DFT results

[r²SCAN with spin–orbit coupling] Cu2HgSnTe2Se2 (C2, monoclinic), conduction electrons (remark: The undoped crystal's own electrons and holes change the coefficient by 10 μV/K or more up to 10¹⁹ per cm³ at 300 K, up to 10¹⁹ at 600 K and up to 10²⁰ at 900 K, and the second set's often at heavier doping and lower temperature too. Those values hang on the overlap, and on giving electrons and holes the same relaxation time. r2SCAN can close a real gap. HSE06 gives these bands a gap of 0.27 eV): S at carrier concentration 1e+18 cm⁻³ and T = 300 K = -71 uV/K, S at carrier concentration 1e+19 cm⁻³ and T = 300 K = -98 uV/K, S at carrier concentration 1e+20 cm⁻³ and T = 300 K = -51 uV/K